formula & space group & case & method & depth of the level below the bottom of the conduction band [eV] & lattice deformation energy [eV] \\
\hline
Cu$_2$GaBS$_4$ & I$\bar{4}$, tetragonal & excess electron self-trapped as a small polaron & r²SCAN & 0.56 & 0.56 \\